First-principles data

r2SCAN predicts that Al3PAs2 (Imm2) (-1.5% uniaxial deformation along [010]) has a calculated band-gap energy of 1.70 eV.
PBE predicts that GeSiO4 (F-43m) (P = 5 GPa) has a calculated band-gap energy of 4.49 eV.